{"compound": "Na2LiRhH6", "space_group": "P-3m1", "system": "ε_biax = +1.6% in the (0001) plane, all other strains zero", "method": "r2SCAN", "remark": "without LO-TO splitting", "maximum zone-center phonon frequency (no LO-TO splitting) [cm-1]": 1914}